DFT results

## Na2TiSe3 (sodium titanium selenide) (Imm2, orthorhombic)
optB88-vdW results
remark: doubtful
hole conductivity effective mass (directional harmonic mean): 1.060 m_0

## MgBe2F6 (magnesium beryllium fluoride) (P-31m, trigonal)
r2SCAN meta-GGA results
remark: doubtful
hole conductivity effective mass (directional harmonic mean): 6.757 m_0

## Ga2AlP2As (Cm, monoclinic)
DFT (PBEsol) results
hole conductivity effective mass (directional harmonic mean): 0.234 m_0
shear modulus (VRH average): 47.45 GPa
VRH-averaged elastic modulus E: 118.9 GPa
VRH Poisson's ratio: 0.253
empirical-model Hv: 7.165 GPa

## Zn2Si2P3Sb (C2, monoclinic)
mTASK results
hole conductivity effective mass (directional harmonic mean): 0.260 m_0

## Sr2Ca2Mg2SbAsP2 (Cm)
r2SCAN meta-GGA results
hole conductivity effective mass (directional harmonic mean): 0.353 m_0
highest phonon frequency at q = 0 for the cell used in the calculation: 304.8 cm⁻¹
E_mix (ref. Sr2Ca2Mg2AsP3 and Sr2Ca2Mg2Sb3As, both Cm): 12.54 meV/atom

## NaBaHgSb (sodium barium mercury antimonide) (F-43m, cubic)
mTASK results
hole conductivity effective mass (directional harmonic mean): 0.472 m_0

## Mn2YBiO6 (manganese yttrium bismuth oxide) (R3, rhombohedral)
HISS results
remark: doubtful
hole conductivity effective mass (directional harmonic mean): 0.845 m_0

## KLaPo2 (P6_3/mmc, hexagonal)
DFT (PBEsol) results
hole conductivity effective mass (directional harmonic mean): 0.468 m_0
shear modulus (VRH average): 13.08 GPa
VRH-averaged elastic modulus E: 33.20 GPa
elastic stiffness coefficient c11: 42.29 GPa
elastic stiffness coefficient c12: 16.63 GPa

## K2CdSiSe4 (I-42m)
BEEF-vdW results
hole conductivity effective mass (directional harmonic mean): 1.468 m_0
shear modulus (VRH average): 11.23 GPa
VRH-averaged elastic modulus E: 28.64 GPa
elastic stiffness coefficient c11: 35.82 GPa
elastic stiffness coefficient c12: 11.92 GPa

## InAl4As4Bi (R3m, rhombohedral)
r2SCAN meta-GGA results
hole conductivity effective mass (directional harmonic mean): 0.170 m_0

## Pb4GeSe3Te2 (R3m, rhombohedral)
r2SCAN meta-GGA results
hole conductivity effective mass (directional harmonic mean): 0.123 m_0

## Cu2CdI4 (copper cadmium iodide) (I-42m, tetragonal)
GFN1-xTB (tight binding) results
hole conductivity effective mass (directional harmonic mean): 0.854 m_0
shear modulus (VRH average): 10.93 GPa
VRH-averaged elastic modulus E: 27.65 GPa
elastic stiffness coefficient c11: 29.11 GPa
elastic stiffness coefficient c12: 16.75 GPa